First-principles data

Task: estimate the transition-state theory on optB88-vdW//r2SCAN+rVV10 result for the reaction [C6H5S]* + Ru(EtCp)2 → EtCp* + [C6H5S]Ru(EtCp)* (Ru(EtCp)2 = bis(ethylcyclopentadienyl)ruthenium) at a full inhibitor layer of benzenethiol (bound by PhSH → C6H5S* + ½ H2; 1.9 per nm²) on clean Ru(0001) (1.57 nm² surface unit cell, gas-phase pressure of 10 Pa) (remark: not checked against measurements; from a constrained structure, not a true saddle; the final products' energy is unknown; with estimated vibrations).
Answer: common logarithm of the net per-site reaction rate in s⁻¹ at 150 °C, competition from other reactions ignored -33.0, common logarithm of the net per-site reaction rate in s⁻¹ at 250 °C, competition from other reactions ignored -27.0 and common logarithm of the net per-site reaction rate in s⁻¹ at 350 °C, competition from other reactions ignored -22.9

Q: What does r2SCAN+rVV10 give for the reaction [C4H9S]* + HfI4 → I* + [C4H9S]HfI3 at a full inhibitor layer of butanethiol (bound by BuSH → C4H9S* + ½ H2; 6.1 per nm²), less one molecule per cell, on clean W(110) (lateral cell area: 1.48 nm²) (remark: the reference layer relaxed to a lower form)?
A: The transition-state Hf–S distance (reacting atoms) is 2.87 angstrom, the transition-state Hf–I distance (reacting atoms) is 3.19 angstrom and the transition-state I–W distance (reacting atoms) is 2.95 angstrom.